compound	system	functional	remark	result
hydroxyl-terminated α-Al₂O₃(0001) at a bridging OH coverage of 15.3 nm⁻²	C atom (in C3H8AlO2; bonded to H, O and 2 C) of the adsorbed product of the step O-AlMe(OiPr)* + H2O → O-Al(OH)(OiPr)* + CH4 (earlier: AlMe2(OiPr) monomer binds at O-H and loses Me as CH4), coverage 0.73 per nm²	HSE06 ΔSCF on r2SCAN+rVV10 geometries	not checked against measurements; the product may have lower forms	core-level C 1s binding-energy shift (relative to C bonded to H, O and 2 C in gaseous AlMe2(OiPr)) -1.61 eV
amorphous HfO2 with 6.7 F per nm²	C atom (bonded to 2 H, C and Al; C-C 1.54 Å, C-Al 2.01 Å) of intact adsorbed AlEt3, coverage 0.84 per nm²	HSE06 ΔSCF on r2SCAN+rVV10 geometries	not checked against measurements; one small patch, and a learned potential made the glass; the surface is metastable, as it has a lower form	core-level C 1s binding-energy shift (relative to C bonded to 2 H, C and Al in gaseous AlEt3) -0.49 eV